compound & symmetry & case & method & remark & result \\
\hline
one Ta atom on free-standing monolayer 1H-WSe2 with O in place of one Se of the upper face & - & - & rev-vdW-DF2 on r2SCAN+rVV10 geometries & not checked against measurements; the highest hop lies on one face, not in the crossing; assumes that the spin changes freely; a lower state that displaces an atom of the sheet isn't counted & barrier to cross the sheet from its most stable binding site 2.74 eV \\
Al$_2$O$_3$/SiO$_2$/Si(001) & - & O atom (bonded to 2 Si at 1.62 to 1.63 Å with an angle of 114°; 1.9 Å into the amorphous SiO2 from the SiO2/Al2O3 interface nearest the channel's upper face) in a stack & PBEsol ΔSCF on HSE06 geometries & atoms' shifts narrowly missed their lab check; one small model of the interface & shift in oxygen 1s binding energy from the average for atoms inside the amorphous SiO$_2$ layer atop the channel 0.24 eV; ΔE$_{init}$(O 1s) relative to the mean binding energy inside the a-SiO$_2$ on the channel's upper face 0.23 eV; screening term in ΔE$_B$(O 1s), with zero at the interior mean of the a-SiO$_2$ film on the top surface of the channel 0.01 eV \\
adsorbate layer of SiF on Mo$_5$Si$_3$(110) with Si termination & - & 1.01 nm² cell & rev-vdW-DF2 & not checked against measurements; lies above a mixture of thinner and denser layers in rev-vdW-DF2 & ΔE$_f$ per adsorbate at θ = 6.0 nm⁻² (ref. HF(g), SiH$_4$(g), H$_2$(g)) -1.50 eV \\
amorphous indium zinc oxide with an atomic In:Zn ratio of 2:1 & - & Zn atom (bonded to 5 O at 1.93 to 2.30 Å), defect-free, quenched sample 1 & r2SCAN with semicore states & such values missed their lab check; a learned potential made the glass & ⁶⁷Zn C_Q 24.2 MHz \\
reaction Mo(CH2CHCHCH2)3(g) + 3 chd(g) → Mo(s) + 3 cyclo[CH2CH2CH2CH2CHCH](g) + 3 CH2CHCCH(g) & - & chd: 1,3-cyclohexadiene & optB88-vdW//rev-vdW-DF2 & this method missed its lab check, putting depositions too far uphill & ΔE$_{el}$ for the reaction 2.74 eV; free energy change of the reaction at 200 °C, 1 bar of each gas 0.54 eV; free energy change of the reaction at 300 °C, 1 bar of each gas 0.11 eV; free energy change of the reaction at 400 °C, 1 bar of each gas -0.32 eV \\
amorphous SiO$_2$ surface with an OH density of 4.1 nm⁻² & - & HfCl4 adsorbed on a full inhibitor layer of 2,2,6,6-tetramethyl-3,5-heptanedione (enol) (bound by Hthd + OH* → C11H19O2* + H2O; 1.4 per nm²), 1.45 nm² cell & r2SCAN+rVV10 & one patch of a glass that a learned potential made; the reference layer relaxed to a lower form; the slab has a lower form & d$_{min}$(Cl_molecule–H_surface) 2.21 Å; minimum Hf(molecule)–O(inhibitor) distance 2.08 Å; vertical distance of the precursor's Hf above the undisturbed layer's highest heavy atom -1.0 Å; net Bader charge of the adsorbed molecule -0.10 e \\
a-InGaZnO$_4$ obtained at a quenching rate of 3 K ps⁻¹ & - & O atom (of a hydroxyl; neighbours Ga at 1.95 Å (which has 5 O), In at 2.14 Å (6 O); H at 0.982 Å; 0.98 Å from the defect) at interstitial H (charge +1; as a hydroxyl; nearest metals Ga at 2.3 Å, Ga at 2.7 Å, In at 2.8 Å, Zn at 2.9 Å and In at 3.0 Å) & r2SCAN with a full core hole & such values missed their lab check; a learned potential made the glass; includes a lasting rearrangement of the glass & ΔE$_{onset}$ (O K-edge XAS, relative to the same atom without the defect) 1.74 eV; O K-edge XAS centroid shift vs. the same atom in the defect-free structure 1.27 eV \\
indium(III) phosphide (InP) & F$\bar{4}$3m, cubic & P-site Se at the (111) ISF, charge +1 & HSE06 on r2SCAN geometries (VASP) & not checked against measurements; uncertain by about 0.005 eV from the potential step across the fault & dopant segregation energy at the site closest to the fault plane, taken from the side of the polar fault with the lower dopant energy, negative values meaning segregation is favored 0.011 eV; dopant segregation energy at the most favorable site near the fault, taken from the side of the polar fault with the lower dopant energy, negative values meaning segregation is favored -0.007 eV \\